Calculated properties

Crystal	System	Theory	Remark	Result
5-layer stack of GaS in AbbA BccB CaaC AbbA BccB stacking	atomic planes listed from the bottom, A/B/C for anions and a/b/c for cations	r2SCAN+rVV10	-	lattice parameter fixed to that of the isolated monolayer 3.576 Å
K adatom on free-standing 1L 1H-MoTe2 with one top-face Te atom exchanged for O	-	r2SCAN+rVV10	not checked against measurements	through-sheet diffusion barrier from above, starting at the landing site 5.33 eV; activation energy for passing through the sheet from below, starting from the landing site 4.65 eV
the gas-phase dissociative ionization e⁻ + SiH2(OtBu) → SiH(OtBu) + H⁺ + 2 e⁻	-	B2GP-PLYP-D3(BJ)//ωB97X-D3(BJ)	not checked against measurements	thermochemical reaction threshold ΔE(0 K) 15.90 eV
[Fe(C3H4N2)(H2O)5]³⁺(aq)	octahedral, sextet, ligand bound by 1 ring N, protonated at ring N; ligand, in any protonation state: imidazole	B3LYP-D4/C-PCM with no outer waters	-	highest harmonic vibrational frequency 3804 cm⁻¹